- CoFe6Mn3Ni6 [I4mm, No. 107], -1.5% uniaxial strain along [001]: PBEsol+DMFT largest lasting moment of a d shell in the paramagnet 3.005 μB, largest instantaneous moment of a d shell 3.308 μB
- MgHfSi2O7 [C2]: SevenNet-0 (machine-learned potential) (remark: without LO-TO splitting) highest zone-center phonon 1101 cm⁻¹
- CoGeTi [P-62m, No. 189]: GGA-PBEsol density of states within about 0.2 eV of the Fermi level 0.823 states/eV per atom, spin polarisation near the Fermi level 5.49 %, largest spin moment on one atom 0.130 μB
- Al6Ga2Mn [P-62m, No. 189], +1% uniaxial strain along [0001]: r²SCAN lattice constant a 7.100 Å, lattice constant c 3.191 Å, density 4.247 g/cm³, mean distance to the nearest neighbour 2.528 Å, shortest distance from Ga to its first shell of neighbours 2.662 Å, longest distance from Ga to its first shell of neighbours 2.783 Å
- SrNiSO6 [P312], +1% biaxial strain in the (0001) plane: r²SCAN electron effective mass 2.73 electron masses
- Li2MgSiS4 [I-4], +2% biaxial strain in the (001) plane: GGA-PBEsol electron effective mass 0.50 electron masses
- Ag2Co2In3Sb3 [P3m1, No. 156], -3.6% uniaxial strain along [1-100]: PBEsol+DMFT computed band gap 0.0 eV
- Ga2In4As3Sb3 [P3m1]: PBEsol+D3 (remark: doubtful: it includes the strain energy of another functional's geometry) formation energy -0.1 eV per atom
- Br6Cs2HgPd [I4/mmm, No. 139], -1% uniaxial strain along [100]: GW (G0W0 from PBEsol) computed smallest direct gap 2.231 eV
- N2Ni3 [R-3c, No. 167]: r²SCAN formation energy 0.4 eV per atom
- Ba3NiO4 [R-3c, No. 167], +1% uniaxial strain along [0001]: r²SCAN lattice constant a 7.808 Å, lattice constant c 16.84 Å, density 5.993 g/cm³, mean distance to the nearest neighbour 2.277 Å, shortest distance from Ba to its first shell of neighbours 2.735 Å, longest distance from Ba to its first shell of neighbours 2.898 Å
- Co2Mg [Fd-3m, No. 227], spins parallel: WC volume 13 Å³ per atom